First-principles data

VMo₄Ir₅ in P4/mmm, no. 123, (101) surface plane, film 10.8 angstroms in thickness by r²SCAN -> surface energy 3.15 J/m²
LiScI4 in C2/m, sheet, 1 layer by rVV10 -> electron affinity χ 4.71 eV
ordered ZnSe₀.₁₂₅Te₀.₈₇₅ in Pmm2, no. 25, Al dopant on a Zn site (site 5 of 6), 1 of 16 replaced by GGA-PBEsol -> calculated largest eigenvalue gap in the neighborhood of the Fermi level 1.041 eV, calculated HOMO-LUMO gap 0.000 eV
SrPbCdO2Cl2 in Cm, Br substituting for Cl (next to 2 Cd and 2 Sr), 1 in 8 by MACE-MPA-0 (machine-learned potential) -> substitutional energy 0.32 eV
TiNiGa in P-62m by r²SCAN -> density of states N(E) averaged over approximately EF ± 0.2 eV 0.551 states/eV per atom
SiTe₂ (silicon ditelluride) in C2/c, no. 15, In dopant on a Si site, 1 of 12 replaced by rVV10 -> calculated HOMO-LUMO gap 0.000 eV
CdSn₅Se₆ in C2/m, no. 12 by r²SCAN -> cell volume per atom 26.7 Å^3/atom
Sn3Sb2As in I4/mmm, neutral Sb vacancy, 30-atom cell by r²SCAN -> density of states N(E) averaged over approximately EF ± 0.4 eV 0.437 states/eV per atom